Simulation summary

PBEsol run on CeRuPO in P4/nmm, under an applied pressure of 20 GPa finished: atomic volume = 14 A^3/atom
PBE run on TiC in P6₃mc finished: average DOS within approximately ±0.2 eV of the Fermi level = 0.124 states/eV per atom
r²SCAN run on PbCu2S2 in I4/mmm (remark: doubtful) finished: electron effective mass = 0.10 m₀
SevenNet-0 (machine-learned potential) run on CdFeSe2 in Cm (remark: doubtful) finished: heat of formation = -0.3 eV per atom
PET-MAD-S 1.6 (machine-learned potential) run on PbSiGe₂ in P3m1, under an applied pressure of 1.5 GPa finished: atomic volume = 26 A^3/atom
PBEsol run on Cu₆SeS₅ in Cm, -0.8% (010) biaxial strain finished: atomic volume = 16 A^3/atom
r²SCAN run on VSnPtSe₆ in P3m1 finished: net magnetization = 0.1 μ_B/atom
PET-OMat-S (machine-learned potential) run on CoNiCu in P3m1, -0.75% biaxial strain in the (10-10) plane finished: ΔE vs. the undeformed cell = 1.205 meV per atom, mean in-plane stress σ_∥ (positive = tensile) = -2.337 GPa